r2SCAN meta-GGA gives ordered Ba0.5Sr0.5HfO3 (space group Imm2, no. 44) a density of 7.95 g/cm³, an energy above competing phases of 13 meV/atom and a cohesive energy of 7.00 eV/atom.
r2SCAN+rVV10 gives Pb2Bi2Se5 (space group P-3m1, no. 164) a density of 7.82 g/cm³, an energy above competing phases of 3 meV/atom and a cohesive energy of 3.29 eV/atom.
r2SCAN meta-GGA predicts that Y2Ni8Be9 (space group R-3m, no. 166) has a density of 5.87 g/cm³, a cohesive energy of 4.50 eV/atom and a states at Fermi level of 0.627 per eV per atom.
r2SCAN+rVV10 predicts that RbCuF4 (space group Cmcm, no. 63) has a density of 4.43 g/cm³, an energy above competing phases of 30 meV/atom and a cohesive energy of 3.62 eV/atom.
DFT (PBE) predicts that CuCoO2 delafossite has a density of 6.34 g/cm³, an energy above competing phases of -35 meV/atom and a cohesive energy of 4.57 eV/atom.
r2SCAN meta-GGA gives LaMoRu4Ge3 (space group I4mm, no. 107) a density of 9.49 g/cm³, an energy above competing phases of 21 meV/atom, a cohesive energy of 5.62 eV/atom and a states at Fermi level of 0.35 per eV per atom.
r2SCAN meta-GGA predicts that SrAl2ThO6 (space group Pmma, no. 51) has a density of 7.24 g/cm³, an energy above competing phases of 30 meV/atom and a cohesive energy of 6.75 eV/atom.
r2SCAN meta-GGA predicts that KCaSb (space group F-43m, no. 216) has a density of 3.13 g/cm³, an energy above competing phases of 313 meV/atom and a cohesive energy of 2.51 eV/atom.
r2SCAN+U+rVV10 predicts that Mn2OCl2 (space group Fddd, no. 70) has a density of 3.65 g/cm³ and an energy above competing phases of 61 meV/atom.
r2SCAN meta-GGA predicts that Li6AsF3 (space group Cmcm) has a density of 2.69 g/cm³ and a cohesive energy of 3.66 eV/atom.
r2SCAN+U gives Na2CuFeO4 (space group I-4, no. 82) a density of 4.03 g/cm³ and an energy above competing phases of 118 meV/atom.
r2SCAN meta-GGA predicts that NaCeTe2 (space group I4_1/amd, no. 141) has a density of 5.13 g/cm³, an energy above competing phases of 16 meV/atom and a cohesive energy of 3.99 eV/atom.
r2SCAN+rVV10 gives K2BeGe3 (space group Imm2, no. 44) a density of 3.34 g/cm³, an energy above competing phases of 51 meV/atom and a cohesive energy of 3.13 eV/atom.
DFT (PBE) gives Ta2Os5CuB2 (space group P4/mbm) a density of 17.78 g/cm³, an energy above competing phases of 96 meV/atom, a cohesive energy of 7.67 eV/atom and a states at Fermi level of 0.69 per eV per atom.
r2SCAN meta-GGA gives cubic perovskite BaPbO3 a density of 8.24 g/cm³, an energy above competing phases of 19 meV/atom, a cohesive energy of 4.57 eV/atom and a states at Fermi level of 0.10 per eV per atom. When it is measured, the density is 8.3 g/cm³ (perovskite).
DFT (PBE) gives B3 CaTe a density of 3.11 g/cm³ and a cohesive energy of 3.57 eV/atom. Measurements on CaTe (B1, Fm-3m) find a density of 4.33 g/cm³. Measurements on CaTe (Fm-3m) find a cohesive energy of 662 kJ/mol (heats of formation).
r2SCAN meta-GGA gives IrBi2 (space group Pnma) a density of 12.71 g/cm³, a cohesive energy of 3.87 eV/atom and a states at Fermi level of 0.516 per eV per atom.
DFT (PBE) predicts that Hg2GeO4 (space group Fddd, no. 70) has a density of 7.79 g/cm³, an energy above competing phases of 1 meV/atom and a cohesive energy of 3.24 eV/atom.
r2SCAN meta-GGA gives LiIr2P2 (space group P3_121, no. 152) a density of 8.89 g/cm³, an energy above competing phases of 89 meV/atom, a cohesive energy of 5.15 eV/atom and a states at Fermi level of 0.36 per eV per atom.
r2SCAN+rVV10 predicts that GdOI (space group Pmmn) has a density of 6.04 g/cm³, an energy above competing phases of 135 meV/atom and a cohesive energy of 5.72 eV/atom.
r2SCAN meta-GGA gives FeB2 (space group Pnma, no. 62) a density of 6.06 g/cm³ and a cohesive energy of 5.82 eV/atom.
r2SCAN+U gives Li4CoFe3O8 (space group C2/m, no. 12) a density of 4.37 g/cm³.
r2SCAN+rVV10 gives RbSc2F7 (space group Cmmm, no. 65) a density of 3.63 g/cm³, an energy above competing phases of -12 meV/atom and a cohesive energy of 5.65 eV/atom.
r2SCAN meta-GGA predicts that LuVB4 (space group P6/mmm, no. 191) has a density of 8.07 g/cm³, an energy above competing phases of -15 meV/atom, a cohesive energy of 6.42 eV/atom and a states at Fermi level of 0.20 per eV per atom.
r2SCAN+rVV10 gives Na2CaSb2 (space group P4/mbm) a density of 3.55 g/cm³ and a cohesive energy of 2.63 eV/atom.
DFT (PBE) predicts that elpasolite Cs2NaVCl6 has a density of 3.17 g/cm³, an energy above competing phases of 7 meV/atom and a cohesive energy of 3.39 eV/atom.
r2SCAN meta-GGA gives YHSe (space group P-6m2) a density of 5.61 g/cm³, an energy above competing phases of -89 meV/atom and a cohesive energy of 4.66 eV/atom.
r2SCAN+U gives Mn3Nb6O11 (space group P-3m1, no. 164) a density of 6.08 g/cm³ and an energy above competing phases of -45 meV/atom.
r2SCAN+rVV10 gives Sr2Mg(BO3)2 (space group C2/m, no. 12) a density of 4.29 g/cm³, an energy above competing phases of -35 meV/atom and a cohesive energy of 6.33 eV/atom.
r2SCAN+rVV10 gives 1T-Gd2CBr2 a density of 6.62 g/cm³, an energy above competing phases of 15 meV/atom and a cohesive energy of 5.31 eV/atom.
r2SCAN+rVV10 gives ordered Ba0.5Ca0.5PO3 (space group P312, no. 149) a density of 3.50 g/cm³, an energy above competing phases of 58 meV/atom and a cohesive energy of 5.81 eV/atom.
r2SCAN meta-GGA predicts that anatase TiO2 has a density of 3.88 g/cm³ and a cohesive energy of 6.78 eV/atom. In experiments on it, the density is 3.84 g/cm³ (anatase, specific gravity) and the cohesive energy is 6.5625 eV per atom (anatase, 0 K).